First-principles data

compound; theory; remark; valence band maximum relative to the vacuum level [eV]
α-cristobalite SiO2(101) with 2.4 OSiMe3 and 2.4 OH per nm²; r2SCAN+rVV10; "one of several forms of this termination; a thin slab's edges, which may be those of its other face"; -6.86